* V2W2SSe7 (P3m1, No. 156): r2SCAN+rVV10 electronic density of states near the Fermi level (within about 0.4 eV) 0.199 states/eV per atom, spin polarization around the Fermi energy -21.88 %, maximum atom-resolved spin moment 1.075 μB
* GeSn2 (P3m1), +4.5% uniaxial strain along [0001]: DFT (LDA) electronic density of states near the Fermi level (within about 0.4 eV) 0.166 states/eV per atom